DFT results

With r2SCAN+rVV10, we obtain for a shorted capacitor of tetragonal (P4mm) BaTiO3 (001) on SrO-ended SrRuO3(001) and under Pt(001) (17 cation planes thick, ending in TiO2, cubic perovskite SrRuO3 and fcc Pt strained to fit the film, abrupt single-domain model, polarized away from the top interface, reached by spontaneous reversal from the opposite polarity, planes counted from the interface that the polarization points away from) (remark: not checked against measurements) a LDOS at E_F (cation plane 1) of 0.093 per eV per cation, a LDOS at E_F (cation plane 2) of 0.0086 per eV per cation, a LDOS at E_F (cation plane 3) of 0.0075 per eV per cation, a LDOS at E_F (cation plane 4) of 0.00019 per eV per cation, a LDOS at E_F (cation plane 5) of 0.00038 per eV per cation and a LDOS at E_F (cation plane 6) of 5.4e-06 per eV per cation.
With r2SCAN+rVV10, we obtain for a shorted capacitor of polar (Pca21) Hf0.5Zr0.5O2 (111) between Ir(111) electrodes (6 cation planes thick, ordered alloy, fcc Ir strained to fit the film, abrupt single-domain model, polarization counted from cubic fluorite, with 1/2 N added for each outermost cation at its top interface, polarized toward the top interface, planes counted from the interface that the polarization points away from) (remark: not checked against measurements) a LDOS at E_F (cation plane 1) of 0.044 per eV per cation, a LDOS at E_F (cation plane 2) of 0.0026 per eV per cation, a LDOS at E_F (cation plane 3) of 0.00015 per eV per cation, a LDOS at E_F (cation plane 4) of 0.00011 per eV per cation, a LDOS at E_F (cation plane 5) of 0.0020 per eV per cation and a LDOS at E_F (cation plane 6) of 0.034 per eV per cation.
With r2SCAN+rVV10, we obtain for a wurtzite-phase Al0.67Sc0.33N(0001) layer between two platinum (111) contacts held at the same potential (8 cation planes thick, ordered alloy with zigzag chains of the rarer cation, fcc Pt strained to fit the film, abrupt single-domain model, polarized from bottom to top, with one N vacancy in the layer of cation plane 4 from the bottom, one per 55 Å², neutral cell, planes counted from the interface that the polarization points away from) (remark: not checked against measurements) a LDOS at E_F (cation plane 1) of 0.020 per eV per cation, a LDOS at E_F (cation plane 2) of 0.0037 per eV per cation, a LDOS at E_F (cation plane 3) of 0.00051 per eV per cation, a LDOS at E_F (cation plane 4) of 0.00017 per eV per cation, a LDOS at E_F (cation plane 5) of 0.00030 per eV per cation and a LDOS at E_F (cation plane 6) of 0.00061 per eV per cation.
Calculations on a polar tetragonal (P4mm) PbZr0.5Ti0.5O3(001) slab between the (001) faces of two short-circuited rhodium electrodes (17 cation planes thick, ending in PbO, ordered alloy, fcc Rh strained to fit the film, single domain, planes counted from the interface that the polarization points away from) with r2SCAN+rVV10 (remark: not checked against measurements; the electrode is strained by up to 6.0%; an interface reacted) yield a LDOS at E_F (cation plane 1) of 0.12 per eV per cation, a LDOS at E_F (cation plane 2) of 0.028 per eV per cation, a LDOS at E_F (cation plane 3) of 0.0034 per eV per cation, a LDOS at E_F (cation plane 4) of 0.00063 per eV per cation, a LDOS at E_F (cation plane 5) of 0.00011 per eV per cation and a LDOS at E_F (cation plane 6) of 1.6e-05 per eV per cation.